First-principles data

| crystal | case | functional | remark | result |
|---|---|---|---|---|
| amorphous 2:1:2 indium-gallium-zinc oxide | O atom (bonded to 2 In and 1 Zn; 2.39 Å from the defect) at interstitial H (charge -1; as H on metal; nearest metals Zn at 1.7 Å, In at 1.8 Å, In at 2.4 Å, In at 3.1 Å and Zn at 3.6 Å) | r²SCAN | such values missed their lab check; a learned potential made the glass; usually not the lowest form at this charge | ¹⁷O NMR quadrupolar coupling parameter C_Q 4.02 MHz; asymmetry parameter η of the electric field gradient tensor 0.20 |
| amorphous Si2N2O with 1.7 NH2, 3.4 OH and 3.4 NH per nm² | reaction N-H* + SiHCl3 → N-SiHCl2* + HCl, 1.18 nm² cell | HSE06-D3(BJ)//r2SCAN+rVV10 | not checked against measurements; its edge-sharing tetrahedra may be unusually reactive; one patch of a glass that a learned potential made; the product isn't quite the equation's; the slab has a lower form | reaction energy including product desorption, relative to the separated reactants -0.13 eV |
| wurtzite-structure GaN with 33.3% of its cation sites occupied by Y | (0001) thin film, in-plane biaxial strain -2%, one Ga32Y16N48 quasirandom supercell, homogeneous ferroelectric switching along the path through the planar h-BN-like configuration | r2SCAN+rVV10 | not checked against measurements | ΔEsw (switching barrier) 404.3 meV per formula unit; energy difference between the reversed and initial states at fixed dopant positions 1.6 meV per formula unit |
| dissociative ionization of gas-phase WH5 by electron impact to give WH4⁺ + H + 2e⁻ | - | B2GP-PLYP-D3(BJ)//ωB97X-D3(BJ) | not checked against measurements | thermodynamic threshold energy at 0 K 11.17 eV |
| dimerized Si(100) slab (2×1 reconstruction, one terminal H per dimer atom) | band of the antisymmetric Mo-Cl stretch of Cl bonded to Mo (the lower in wavenumber of 2 such; one mode per cell) at the reacting site after the step Si-H* + MoCl5 → Si-MoCl4* + HCl, 1.2 nm² supercell | r2SCAN+rVV10 | not checked against measurements; this method's intensities are noisy on Si and Ge, and weak ones by twofold or more; the product may have lower forms | per-cell infrared absorption intensity for light polarized normal to the surface 0.5 km/mol |
| the gas-phase reaction ZrCp2(OiPr)2 → ZrCp2(OH)(OiPr) + propene | - | ωB97M(2)//PBE0-D3(BJ) | not checked against measurements | 298 K reaction enthalpy 76.4 kJ/mol |
| SiN adspecies on the Al termination of RuAl(100) | - | rev-vdW-DF2 | - | nearest surface Al distance from adsorbate N 1.89 angstrom; nearest surface Ru distance from adsorbate N 2.42 angstrom; nearest surface Al distance from adsorbate Si 2.42 angstrom; nearest surface Ru distance from adsorbate Si 2.83 angstrom; intra-adsorbate N–Si bond length 1.76 angstrom |
| an extra F atom in amorphous Ti35Si22N43 | mean over cells | r²SCAN | not checked against measurements; the glass itself settled at a site, which makes this unsure; a learned potential made the glass | zero-point correction to the solution energy at the most stable site (from F2 gas) 0.02 eV; zero-point correction to the activation energy of diffusion -0.01 eV |